{"formula": "amorphous indium gallium zinc oxide with an atomic ratio of In:Ga:Zn = 2:1:1", "case": "O atom (bonded to 1 In, 1 Ga and 1 Zn; 3.23 Å from the defect) at interstitial H (charge -1; as a hydroxyl; nearest metals In at 2.4 Å, Ga at 2.5 Å, In at 2.8 Å, In at 2.8 Å and In at 3.2 Å)", "xc": "r²SCAN", "remark": "not checked against measurements; a learned potential made the glass; it may ionize in a larger cell; metals trap two of the electrons, and in HSE06 such forms are almost never as stable as charge +1; includes a lasting rearrangement of the glass; without the cell's charged background, about 0.2 eV higher per unit of positive charge; with the core hole its sign may differ", "O 1s binding energy shift in the initial-state approximation, relative to the O mean in the pristine film [eV]": -0.36, "initial-state O 1s core-level shift (CLS) from the same atom's binding energy in the pristine structure [eV]": -0.14}
{"formula": "Rh(acac)(cod) adsorbed on Rh(211) precovered with 5.6 CH3 per nm²", "case": "1.78 nm² cell, acac: acetylacetonate, cod: 1,5-cyclooctadiene", "xc": "RPBE//rev-vdW-DF2", "remark": "the same calculation in rev-vdW-DF2 missed its lab check on clean surfaces", "ΔE_ads (negative for stable adsorption) [eV]": 3.70, "weakening of adsorption relative to the clean surface (positive if weaker) [eV]": 3.86}
{"formula": "α-cristobalite SiO2(101) with 4.9 single silanols per nm²", "case": "reaction Ga-O-H* + Sn(NMe2)4 → Ga-O-Sn(NMe2)3* + HNMe2 (next cycle's ligand exchange; following O-H* + GaMe3 → O-GaMe2* + CH4 and then O-GaMe2* + H2O → O-GaMe(OH)* + CH4 and then O-GaMe(OH)* + H2O → O-Ga(OH)2* + CH4; the grafted Ga is bonded to one O and one OH of the surface), 1.63 nm² cell", "xc": "HSE06-D3(BJ)//r2SCAN+rVV10", "remark": "not checked against measurements; includes a rearrangement of the surface; the starting surface has a lower form", "binding energy of the reactant to the surface (negative if bound) [eV]": -1.93}
{"formula": "a free-standing (101) film of 4 cation layers cut from polar orthorhombic (Pca21) ZrO2", "case": "polar axis c, with 1 × (OH⁻ added on the positive face and H⁺ added on the negative face) per 37 Å² cell", "xc": "HSE06 on r2SCAN+rVV10 geometries", "remark": "not checked against measurements; the bare film is only metastable", "adsorption energy ΔE_ads of H2O on the bare slab, normalized per pair of surface charges added (negative if stabilizing) [eV]": -2.277}
{"formula": "(CH3)2NNH2* dissociation to CH3N(CH2)NH2* + H* on PF3/Ru(0001) with 2.9 PF3 species/nm²", "case": "simulation cell of 1.02 nm² in the surface plane", "xc": "rev-vdW-DF2", "breaking C-H bond distance at the TS [Å]": 1.49, "ν‡ (magnitude of the imaginary frequency, fixed slab) [1/cm]": 995, "q_ads(TS), net Bader charge [e]": 0.14, "zero-point energy contribution to the forward activation barrier [eV]": -0.15}
{"formula": "gaseous WCl5(NiPr2)", "case": "name: pentachloro(diisopropylamido)tungsten", "xc": "PBE0-D3(BJ)//ωB97X-D3(BJ)", "remark": "not checked against measurements; the ion is at best metastable", "adiabatic IE [eV]": 8.36}
{"formula": "rearranged form of bare monoclinic HfO2(001), then modified (O replaced by S: 8.5 per nm²)", "case": "recoil ejection of Hf from the surface, kick along the outward normal to the Hf atom, which has 2 Hf-O and 4 Hf-S bonds to the surface and lies 1.38 Å below the highest atom, 1.06 nm² cell at 0 K, one trajectory after a recoil of 14.1 eV, the departing fragment being the kicked atoms with any ligands that hung on them, less any that have broken away", "xc": "r2SCAN molecular dynamics", "remark": "may be off, as the trajectory didn't conserve energy well", "perpendicular kinetic energy of the ejecting fragment, t = 123.25 fs [eV]": 4.16, "perpendicular kinetic energy of the ejecting fragment, t = 153.25 fs [eV]": 1.30, "perpendicular kinetic energy of the ejecting fragment, t = 204.25 fs [eV]": 0.53, "perpendicular kinetic energy of the ejecting fragment, t = 303.25 fs [eV]": 0.23}
{"formula": "diamond cubic Si", "sg": "Fd-3m", "case": "Zn on Si's site next to interstitial Cr, charge 0, spin 2, about Cs symmetry, nucleus: Si with 4 Si at 2.33 to 2.42 Å and 1 Cr at 2.54 Å, 2.54 Å from the atom with the most spin, mean of 2 alike", "xc": "DD-PBE0 on HSE06 geometries", "remark": "the isotropic part lacks core polarization", "²⁹Si isotropic hf coupling (Axx + Ayy + Azz)/3 [MHz]": 7.06, "anisotropic HF interaction constant b for ²⁹Si (defined by A∥ = a + 2b) [MHz]": 1.07}
{"formula": "c-BN", "case": "Mn replacing B, charge +2, spin 1, about Td symmetry, nucleus: N with 3 B at 1.58 Å and 1 Mn at 1.73 Å, 1.73 Å from the atom with the most spin, mean of 4 alike", "xc": "HSE", "isotropic ¹⁴N hfcc [MHz]": -3.70, "axial part b of the ¹⁴N hyperfine interaction (A∥ = a_iso + 2b) [MHz]": -2.66, "¹⁴N quadrupole coupling constant e²qQ/h [MHz]": 1.31, "EFG asymmetry parameter η": 0.00, "site spin magnetisation (Voronoi-cell integration) [electrons]": -0.066, "net s-electron spin within the atom's projector augmented-wave sphere [electrons]": -0.004}
{"formula": "4H-SiC", "sg": "P63mc", "case": "S on C's site next to a vacancy of C, 4H polytype, charge +1, spin 1/2, on the hexagonal site of C and the quasi-cubic site of C, about Cs symmetry, nucleus: Si with 4 C at 1.88 to 1.91 Å, 3.1 Å from the atom with the most spin, mean of 2 alike", "xc": "r2SCAN on HSE06 geometries", "site spin magnetisation (Voronoi-cell integration) [electrons]": 0.006}
{"formula": "alpha-Al2O3", "sg": "R-3c", "case": "interstitial W, net spin 1 μB at charge -1 and 0 μB at charge -2", "xc": "HSE", "remark": "one charge is never the lowest (negative U); such values missed their lab check", "0 K emission peak width (FWHM) for capture of a VBM hole by the -2 charge state [eV]": 0.68}
{"formula": "La at the Σ3 (112)[1-10] symmetric tilt grain boundary in bcc Mo", "case": "one solute atom per 0.73 nm²", "xc": "r²SCAN", "remark": "only its sign was checked against measurements", "Rice-Wang embrittlement energy per solute atom, signed negative for embrittlers and positive for cohesion enhancers, solute at its lowest-energy site on either fracture surface [eV]": -4.38, "solute-induced change in work of separation, with the solute at its most stable site on either fracture surface [J/m2]": -0.96}
{"formula": "t-phase HfO2 (space group P42/nmc) with 6.25 cation% Al and 3.12 cation% W", "case": "zero stress, one Hf29Al2WO64 special quasirandom structure (SQS)", "xc": "HSE06 on r2SCAN+rVV10 geometries", "remark": "the same calculation in r2SCAN+rVV10 missed its lab check; the tetragonal cell is distorted, and is tetragonal only on average", "energy relative to the polar o-phase (Pca2_1) [meV per formula unit]": 9.9}
{"formula": "amorphous In-Ga-Zn oxide (In:Ga:Zn = 5:1:6)", "case": "In atom (bonded to 4 O at 2.03 to 2.10 Å), defect-free, quenched sample 5", "xc": "HSE06 on r2SCAN geometries", "remark": "such values missed their lab check, which had only other elements; a learned potential made the glass", "C_Q(¹¹⁵In) [MHz]": -191}
{"formula": "wurtzite AlN co-doped with Li (12.5% of cation sites) and Ta (12.5% of cation sites)", "case": "zero external stress, single Al36Li6Ta6N48 SQS cell, concerted ferroelectric switching via layered hexagonal geometry", "xc": "r2SCAN+rVV10", "V/N_cation at the transition state [Å3]": 20.54, "(c/a)_TS": 1.269, "computed Eg (at the transition state) [eV]": 0.60}
{"formula": "gallium zinc oxide (amorphous, 1 Ga per 1 Zn)", "case": "O atom (bonded to 1 Ga and 2 Zn; 3.23 Å from the defect) at interstitial H (charge -1; as H on metal; nearest metals Zn at 1.7 Å, Ga at 1.8 Å, Zn at 3.1 Å, Zn at 3.2 Å and Ga at 3.2 Å)", "xc": "r²SCAN", "remark": "not checked against measurements; a learned potential made the glass; usually not the lowest form at this charge; without the cell's charged background, about 0.2 eV higher per unit of positive charge; with the core hole its sign may differ", "O 1s binding energy shift in the initial-state approximation, relative to the O mean in the pristine film [eV]": -0.79, "initial-state O 1s core-level shift (CLS) from the same atom's binding energy in the pristine structure [eV]": -0.31}